DFT results

Within DFT-r2SCAN, Au₂AsPO₈ [C2, no. 5] (remark: doubtful) is found to have a hole eff. mass (directional harmonic avg.) of 2.517 m_0.

Ta3WS7Se [Cm] was studied in r2SCAN+rVV10, where its electronic density of states near the Fermi level (within about 0.4 eV) equals 0.485 states/eV per atom.

Within MACE-MPA-0 (machine-learned potential), SrCo₂PAs [I4mm, no. 107] is found to have a Voigt–Reuss–Hill shear modulus of 36.68 GPa, a Young's modulus (Voigt–Reuss–Hill average) of 96.31 GPa, an elastic stiffness c11 of 157.8 GPa, an elastic stiffness c12 of 53.80 GPa, an elastic stiffness c13 of 63.89 GPa and an elastic stiffness c33 of 104.5 GPa.

Within DFT-HSE06, the (112̄0) facet of SrNiCu₂ [R3̄m, no. 166] (film thickness 6.2 Å) is found to have an electronic density of states near the Fermi level (within about 0.2 eV) of 0.457 states/eV per atom.